{"formula": "Mg5Ag2Zn", "sg": "Pbam", "case": "Ni(Zn) center, on 1 of 4 sublattice sites", "xc": "OFR2", "density of states within about 0.4 eV of the Fermi energy [states/eV per atom]": 0.321}
{"formula": "Pt6Al8Si", "sg": "R-3", "xc": "GGA-PBEsol", "second-order elastic constant C33 [GPa]": 305.3, "second-order elastic constant C44 [GPa]": 90.67, "Hill-averaged Poisson ratio": 0.289, "longitudinal acoustic velocity (polycrystalline average) [km/s]": 5.316, "polycrystalline transverse sound velocity [km/s]": 2.896, "θD^el [K]": 383.7}
{"formula": "Mn2Rh9Cu", "sg": "P4/mmm", "case": "neutral Cu(Mn) center, 48-site supercell", "xc": "r²SCAN", "average nearest-neighbor outward relaxation at the defect site [Å]": -0.013, "maximum atomic displacement in the host lattice [Å]": 0.018}
{"formula": "MnPt3O8", "case": "neutral V(O) center (next to 1 Mn and 2 Pt) in a sheet, 36 atoms per supercell, pure elements as reference", "xc": "GGA-PBEsol", "remark": "not the ground state", "defect formation energy [eV]": 2.44}
{"formula": "Au3Cu7", "sg": "C2/m", "xc": "EAM (force field)", "isotropic shear modulus μ (Hill approximation) [GPa]": 51.88, "Young's modulus (Voigt–Reuss–Hill average) [GPa]": 143.7, "Hill-averaged Poisson ratio": 0.385, "longitudinal acoustic velocity (polycrystalline average) [km/s]": 4.617, "polycrystalline transverse sound velocity [km/s]": 1.996, "θD^el [K]": 284.0}
{"formula": "MoRuGe", "case": "(11-20)-oriented film, slab thickness of about 8 Å, indexed in the ordered cell, Ru atoms nearest the surface replaced with Pd", "xc": "HSEsol", "E_vac − EF [eV]": 4.77}
{"formula": "lutetium pyrosilicate (Lu2Si2O7)", "sg": "P21/m", "case": "N(O) center (site 5 of 5), on 1 of 28 sublattice sites", "xc": "HISS", "calculated energy gap between occupied and unoccupied states [eV]": 3.991, "total spin magnetic moment of the cell [μB]": 1, "highest spin moment of any atom [μB]": 0.602}
{"formula": "FeCoAl2 (110)", "sg": "Fm-3m", "case": "10.0 Å slab", "xc": "r²SCAN", "remark": "doubtful", "E_vac − EF [eV]": 4.67}